Computed values

* Mg5Bi [P-62m]: OFR2 (remark: doubtful) average DOS within approximately ±0.2 eV of the Fermi level 0.517 states/eV per atom
* AuPd2RhSc4 [R-3m, rhombohedral]: BEEF-vdW average DOS within approximately ±0.2 eV of the Fermi level 0.684 states/eV per atom